DFT results

When Ba2Sr2P2O in I4/mmm is calculated with r2SCAN+D4, the enthalpy of formation is -1.81 eV/atom.
When orthorhombic Ca₄TeSF₄ in Cmmm, #65 is calculated with optB88-vdW (remark: doubtful: it includes the strain energy of another functional's geometry), the enthalpy of formation is -3.26 eV/atom.
We ran mBEEF on orthorhombic Ca₂LaIr in Pnma, #62 (remark: doubtful: it includes the strain energy of another functional's geometry) and found that its enthalpy of formation is -0.37 eV/atom.
We ran PBEsol on orthorhombic InGaAs₂ in Cmmm, #65 and found that its enthalpy of formation is -0.17 eV/atom.
We ran PBEsol on monoclinic Cd₄HgSeTe₄ in Cm, #8 and found that its enthalpy of formation is -0.36 eV/atom.
When rhombohedral SrCaTi₂F₁₂ in R3̄m, #166 is calculated with PBEsol, the enthalpy of formation is -3.60 eV/atom.
We ran SCAN on WSiC2 in R3m (remark: doubtful: it includes the strain energy of another functional's geometry) and found that its enthalpy of formation is 0.24 eV/atom.
When a free-standing 2D crystal of trigonal Fe₂Ga₂S₅ in P3̄m1, #164 (1L) is calculated with rVV10 (remark: not the ground state), the enthalpy of formation is -0.49 eV/atom.
When hexagonal SrIn₂N₂ in P6₃/mmc, #194 is calculated with LDA (remark: doubtful: it includes the strain energy of another functional's geometry), the enthalpy of formation is -0.73 eV/atom.
We ran HSE06 on tetragonal Ti₂Au₃ in P4/nmm, #129 (remark: doubtful: it includes the strain energy of another functional's geometry) and found that its enthalpy of formation is -0.44 eV/atom.
When monoclinic Ti₃Pd₇ in C2/m, #12 is calculated with PET-OMAD-S (machine-learned potential), the enthalpy of formation is -0.67 eV/atom.
When orthorhombic Ta₂Se₅ in Pmmn, #59 is calculated with r2SCAN+rVV10 (remark: doubtful: it includes the strain energy of another functional's geometry), the enthalpy of formation is -0.53 eV/atom.
When Cu2HgIn2S5 in Cm is calculated with HSE06 (remark: doubtful: it includes the strain energy of another functional's geometry), the enthalpy of formation is -0.55 eV/atom.
We ran PET-OMat-S (machine-learned potential) on monoclinic Mn₂Pd₃AgAu₅ in Cm, #8 and found that its enthalpy of formation is -0.18 eV/atom.
We ran MACE-MPA-0+D3(BJ) (machine-learned potential) on spinel zinc aluminum selenide and found that its enthalpy of formation is -0.85 eV/atom.
When Hf8In3GaC4 in Imm2 is calculated with r2SCAN, the enthalpy of formation is -0.87 eV/atom.
We ran AM05 on YZnRhGe2 in I-4m2 (remark: doubtful: it includes the strain energy of another functional's geometry) and found that its enthalpy of formation is -0.65 eV/atom.
We ran r2SCAN on tetragonal VW₂Si₆ in I4/mmm, #139 and found that its enthalpy of formation is -0.35 eV/atom.
When Ag2In3 in C2/m is calculated with HSE06 (remark: doubtful: it includes the strain energy of another functional's geometry), the enthalpy of formation is -0.01 eV/atom.
We ran PBEsol on Pt2AgZn2 in P4/mbm and found that its enthalpy of formation is -0.35 eV/atom.
When Nb2PdSi2 in P4/mbm is calculated with PBEsol, the enthalpy of formation is -0.68 eV/atom.
We ran MACE-MPA-0 (machine-learned potential) on tetragonal LiCdPSe₄ in I4̄, #82 and found that its enthalpy of formation is -0.49 eV/atom.
We ran r2SCAN on orthorhombic Ba₃Al₂Sn₂ in Immm, #71 and found that its enthalpy of formation is -0.64 eV/atom.
We ran HSE06 on tetragonal TaTi₂Mo₅ in P4₂/mmc, #131 (remark: doubtful: it includes the strain energy of another functional's geometry) and found that its enthalpy of formation is -0.06 eV/atom.